At the SCAN level, O substituting for N (next to 1 Ge and 3 Si) in SnGe2Si3N8 (R-3m) (1 in 16) (remark: doubtful: it includes the strain energy of another functional's geometry) shows an energy of substitution of -1.63 eV.

According to PET-OMat-S (machine-learned potential), Be_Al (site 2 of 3) in Ga5Al3As8 (R3m) (1 in 9) has an energy of substitution of 0.83 eV.

According to MS-B86bl, Nb_Hf (site 4 of 4) in Hf7TiC8 (C2/m) (1 in 14) (remark: doubtful: it includes the strain energy of another functional's geometry) has an energy of substitution of 0.51 eV.

According to HSE, Y_Sc in monoclinic wolframite ScNbO4 (1 in 4) has an energy of substitution of -0.08 eV.

At the GGA-PBEsol level, S substituting for Se (site 2 of 3) in Tl2GeSe3 (P-1) (1 in 18) shows an energy of substitution of -0.09 eV.

According to SevenNet-0 (machine-learned potential), Al substituting for As in La4BiAs2 (P21/m) (1 in 8) has an energy of substitution of 3.27 eV.

According to HSE, W_Ta in MgTiTa (P4/nmm) (1 in 8) has an energy of substitution of -0.19 eV.

According to HSE, Ga_Cd in Cs2CdI4 (P21/m) (1 in 4) has an energy of substitution of 1.32 eV.

According to HSE, Sb_As (site 1 of 3) in Mo4As3P (Pm) (1 in 12) has an energy of substitution of 1.28 eV.

According to PET-OMat-S (machine-learned potential), Sn_Al in Mo3Al2C (P4132) (1 in 16) has an energy of substitution of 1.48 eV.

At the GGA-PBEsol level, Cu substituting for Ag in Ag4Zn (C2/m) (1 in 24) shows an energy of substitution of 0.24 eV.

At the GGA-PBEsol level, Zr_Y in Y4ScSe4 (I4/m) (1 in 16) shows an energy of substitution of 1.26 eV.